Lu₄O₁₂Zr₃ (space group P1̄) was studied in r²SCAN, where its 2p-projected electron count per O site in the occupied bands equals 4.9 and its O 2p-band center vs. VBM (occupied states) equals -2.05 eV. CrF₂MgO₈P₂V (space group P1) was studied in r²SCAN+U, where its 3d-projected electron count per Cr site in the occupied bands equals 4.0, its Cr 3d-band center vs. VBM (occupied states) equals -3.01 eV, its 3d-projected electron count per V site in the occupied bands equals 3.0, its V 3d-band center vs. VBM (occupied states) equals -2.32 eV, its 3p-projected electron count per P site in the occupied bands equals 1.0 and its P 3p-band center vs. VBM (occupied states) equals -6.56 eV. Zr3NiRhAuZn3 (space group P-6) was studied in r²SCAN, where its 5d-projected electron count per Au site in the occupied bands equals 9.6, its centroid of the occupied Au 5d PDOS (E_F = 0) equals -5.40 eV, its 3d-projected electron count per Zn site in the occupied bands equals 9.9 and its centroid of the occupied Zn 3d PDOS (E_F = 0) equals -7.34 eV. Ru₃ScY₂ (space group Cmmm) was studied in r²SCAN, where its 4d-projected electron count per Y site in the occupied bands equals 2.1, its centroid of the occupied Y 4d PDOS (E_F = 0) equals -1.87 eV, its 3d-projected electron count per Sc site in the occupied bands equals 1.7, its centroid of the occupied Sc 3d PDOS (E_F = 0) equals -1.66 eV, its 4d-projected electron count per Ru site in the occupied bands equals 7.5 and its centroid of the occupied Ru 4d PDOS (E_F = 0) equals -1.48 eV. Within r²SCAN, MgRh₄Y₃ (space group R3̄m) is found to have a 4d-projected electron count per Y site in the occupied bands of 2.1, a centroid of the occupied Y 4d PDOS (E_F = 0) of -2.57 eV, a 4d-projected electron count per Rh site in the occupied bands of 8.5 and a centroid of the occupied Rh 4d PDOS (E_F = 0) of -2.33 eV. Mn₃Si₅Y₂ (space group P4/mnc) was studied in r²SCAN, where its 4d-projected electron count per Y site in the occupied bands equals 2.4, its centroid of the occupied Y 4d PDOS (E_F = 0) equals -3.05 eV, its 3d-projected electron count per Mn site in the occupied bands equals 5.9, its centroid of the occupied Mn 3d PDOS (E_F = 0) equals -2.40 eV, its 3p-projected electron count per Si site in the occupied bands equals 2.9 and its centroid of the occupied Si 3p PDOS (E_F = 0) equals -3.94 eV. Y2Ru2Sn2C (space group C2/m) was studied in r²SCAN, where its 5p-projected electron count per Sn site in the occupied bands equals 2.9, its centroid of the occupied Sn 5p PDOS (E_F = 0) equals -2.98 eV, its 2p-projected electron count per C site in the occupied bands equals 3.0 and its centroid of the occupied C 2p PDOS (E_F = 0) equals -4.65 eV. As₂Cs₂V (space group Ibam) was studied in r²SCAN+rVV10, where its 4p-projected electron count per As site in the occupied bands equals 4.2 and its As 4p-band center vs. VBM (occupied states) equals -1.79 eV.